DFT results

Within r²SCAN, cubic Hf₄Ir₄Co₄ZnIn₃ (space group P-43m, cubic) (remark: doubtful: it includes the strain energy of another functional's geometry) is found to have an E_mix (ref. HfIrCoIn and HfIrCoZn, both F-43m) of 2.863 meV atom⁻¹.